Calculated properties

We ran DD-RSH-CAM on the As<sub>O</sub> defect in low quartz (silicon(IV) oxide) and found that its closest arsenic–silicon distance, charge state -1 is 2.16 Å and its As off-site displacement, q = -1 is 0.85 Å.
When As on C's site in 3C-SiC (space group F-43m) is calculated with hybrid DFT (HSE06), the closest arsenic–silicon distance, charge state +1 is 2.19 Å and the As off-site displacement, q = +1 is 0.00 Å.